DFT results

[r2SCAN+rVV10] bare Cu2O(111), surface O atom (bonded to 2 Cu, and to Si of the adsorbate; 0.3 Å above the adsorbate-free surface's top heavy atom) beside reacted SiH4 (split into SiH3 (on Cu and O) and H (on Cu)), coverage 0.81 per nm² (remark: another termination may be more stable; the surface is metastable, as it has a lower form; includes a rearrangement of the slab; other products may be lower): shortest O–Cu bond length = 1.84 Å, longest O-Cu bond distance = 2.01 Å, r(O_surf–Si_ads) = 1.63 Å